{"compound": "nickel monoaluminide", "space_group": "Pm-3m", "system": "[001]-oriented step edge on the (110) face, unreconstructed monolayer-high step on vicinal (430) with 14.2 Å wide terraces, second most favorable edge termination in PBEsol at the midpoint of the chemical potential range, 8-fold Ni as its least coordinated atom, Al-deficient by 0.5 atoms per step repeat compared with bulk plus terraces, at the 13-fold coordinated Al atom with a 2.98 Å bond cutoff", "method": "GGA-PBEsol", "outward displacement from the bulk site (normal to the vicinal surface) [Å]": 0.01, "mean change in its bond lengths from the bulk [%]": -0.3}
{"compound": "scandium trialuminide", "system": "open [11-2] step on the (111) surface, L12 structure, unreconstructed, one layer high, from the vicinal (132) surface with terraces 5.8 Å wide, lowest-energy edge termination in PBEsol at midway chemical potentials, whose least coordinated atom is Sc with 6 neighbours, with 0.33 more Sc atoms per period than the crystal and its terraces would have, for the Al atom with 11 neighbours within 3.46 Å", "method": "GGA-PBEsol", "outward displacement from the bulk site (normal to the vicinal surface) [Å]": 0.07, "mean change in its bond lengths from the bulk [%]": 0.5}
{"compound": "cobalt metal", "space_group": "P63/mmc", "system": "open [1-100] step on the (0001) surface, vicinal (11-24), 2.5 Å terraces, step height 1 ML, no reconstruction, avg. of 2 alternating steps, avg. over Co sites with CN = 9 for r_cut = 2.92 Å", "method": "GGA-PBEsol", "outward displacement from the bulk site (normal to the vicinal surface) [Å]": -0.01, "mean change in its bond lengths from the bulk [%]": -0.9, "centre of its occupied d states (relative to the Fermi level) [eV]": -2.07, "atomic magnetic moment [μB]": 1.69}
{"compound": "gold dialuminide", "space_group": "Fm-3m", "system": "(110) facet, fluorite-type structure, 17.0 Å slab, relaxed in the 1×1 cell, cut between atomic planes 2.12 Å apart, with Au and Al outermost on both sides, for the outermost Al atom", "method": "r²SCAN", "outward displacement from the bulk site [Å]": -0.01, "lateral displacement from the bulk site [Å]": 0.01, "Bader charge [e]": 1.33, "shortest Al-Au distance [Å]": 2.596}
{"compound": "columbium carbide", "space_group": "Fm-3m", "system": "(111) facet, Nb-terminated side of a relaxed C/Nb-terminated slab, 15.5 Å thick, 1×1 surface cell, interlayer spacing 1.29 Å at the cut, Nb atom 2.44 Å beneath the outermost atom", "method": "r²SCAN", "outward displacement from the bulk site [Å]": 0.03, "lateral displacement from the bulk site [Å]": 0.00, "Bader charge [e]": 1.74, "shortest Nb-C distance [Å]": 2.25}
{"compound": "TaC", "space_group": "Fm-3m", "system": "(100) surface, 15.6 Å slab, relaxed in the 1×1 cell, cut between atomic planes 2.23 Å apart, with Ta and C outermost on both sides, for the Ta atom 2.36 Å below the outermost atom", "method": "r²SCAN", "outward displacement from the bulk site [Å]": -0.09, "lateral displacement from the bulk site [Å]": 0.00, "Bader charge [e]": 1.85, "shortest Ta-C distance [Å]": 2.179}
{"compound": "elemental silicon", "space_group": "Fd-3m", "system": "(211) facet, 18.9 Å slab, relaxed in the 1×1 cell, a cut that shares one atomic plane's atoms between the two sides, for the Si atom 0.57 Å below the outermost atom", "method": "r²SCAN", "remark": "may depend on the slab's thickness; the slab may have begun to change phase, so it may depend on the thickness", "outward displacement from the bulk site [Å]": 0.17, "lateral displacement from the bulk site [Å]": 0.61, "Bader charge [e]": -0.04, "shortest Si-Si distance [Å]": 2.36}
{"compound": "common salt", "space_group": "Fm-3m", "system": "(210) facet, 16.3 Å thick slab, relaxed (1×1) surface cell, cleaved between planes 1.25 Å apart, both surfaces terminated by Na and Cl, topmost Cl atom", "method": "r²SCAN", "outward displacement from the bulk site [Å]": 0.05, "lateral displacement from the bulk site [Å]": 0.11, "Bader charge [e]": -0.89, "shortest Cl-Na distance [Å]": 2.697}
{"compound": "molybdenum", "space_group": "Im-3m", "system": "kink in the [1-11]-directed step bounding the (110) terrace, stepped and kinked (15 10 -3) surface, not reconstructed, inter-kink distance = 9.9 Å, terrace width = 8.7 Å, at the Mo site coordinated by 7 atoms within 3.25 Å", "method": "GGA-PBEsol", "outward displacement from the bulk site (normal to the vicinal surface) [Å]": -0.22, "mean change in its bond lengths from the bulk [%]": -3.9, "centre of its occupied d states (relative to the Fermi level) [eV]": -2.14}
{"compound": "titanium(III) nitride", "space_group": "Fm-3m", "system": "open step (edge ∥ [11-2]) on the (111) surface (N termination), unreconstructed, one layer high, from the vicinal (375) surface with terraces 7.4 Å wide, lowest-energy edge termination in PBEsol at midway chemical potentials, whose least coordinated atom is N with 3 neighbours, with 1 fewer N atom per period than the crystal and its terraces would have, mean over the N atoms with 3 neighbours within 2.53 Å", "method": "GGA-PBEsol", "outward displacement from the bulk site (normal to the vicinal surface) [Å]": -0.17, "mean change in its bond lengths from the bulk [%]": -9.0}
{"compound": "elemental ruthenium", "space_group": "P63/mmc", "system": "open [1-100] step on the (0001) surface, vicinal (1 1 -2 11), 7.4 Å terraces, step height 1 ML, no reconstruction, avg. of 2 alternating steps, avg. over Ru sites with CN = 10 for r_cut = 3.15 Å", "method": "GGA-PBEsol", "outward displacement from the bulk site (normal to the vicinal surface) [Å]": -0.01, "mean change in its bond lengths from the bulk [%]": -0.3, "centre of its occupied d states (relative to the Fermi level) [eV]": -2.85}
{"compound": "ruthenium monoaluminide", "space_group": "Pm-3m", "system": "[011]-oriented step edge on the aluminum-terminated (100) face, unreconstructed, one layer high, from the vicinal (6 -1 1) surface with terraces 12.6 Å wide, third lowest-energy edge termination in PBEsol at midway chemical potentials, whose least coordinated atom is Al with 7 neighbours, with 1 fewer Al atom per period than the crystal and its terraces would have, for the Ru atom with 8 neighbours within 3.09 Å", "method": "GGA-PBEsol", "outward displacement from the bulk site (normal to the vicinal surface) [Å]": -0.11, "mean change in its bond lengths from the bulk [%]": -2.6, "centre of its occupied d states (relative to the Fermi level) [eV]": -1.72}